Computed values

| Compound | System | Functional | Remark | E_seg relative to the most stable bulk Ir site (negative = bound) [eV] |
|---|---|---|---|---|
| in-plane Ge diffusion at the Ir(111)/TiN(111) coincidence interface (Ti-terminated TiN) | periodic interface cell with 16:13 surface cells, 13.9° between the lattices, TiN strain 0.8% × 0.8% | PBEsol | the same calculation in r2SCAN missed its lab check; an idealized interface; metastable, as the host can rebuild around the defect | -0.24 |
| P diffusion along the Σ9 (221)[1-10] symmetric tilt grain boundary in fcc Ir | - | r²SCAN | this method missed its lab check | -2.12 |